La4CO3 [Cmmm] by r²SCAN => volume-specific absorption cross-section σ_abs/V of a small sphere in H₂O (400–700 nm) 27 μm²/μm³, volume-specific absorption cross-section σ_abs/V of a small sphere in H₂O (700–1350 nm) 25 μm²/μm³
LaPd2Si [Cmcm] by r²SCAN => volume-specific absorption cross-section σ_abs/V of a small sphere in H₂O (400–700 nm) 22 μm²/μm³, volume-specific absorption cross-section σ_abs/V of a small sphere in H₂O (700–1350 nm) 7.7 μm²/μm³
NbPtGe [Pnma] by r²SCAN => volume-specific absorption cross-section σ_abs/V of a small sphere in H₂O (400–700 nm) 12 μm²/μm³, volume-specific absorption cross-section σ_abs/V of a small sphere in H₂O (700–1350 nm) 4.3 μm²/μm³
Ti4TaRh5 [P4/mmm] by r²SCAN => volume-specific absorption cross-section σ_abs/V of a small sphere in H₂O (400–700 nm) 11 μm²/μm³, volume-specific absorption cross-section σ_abs/V of a small sphere in H₂O (700–1350 nm) 4.6 μm²/μm³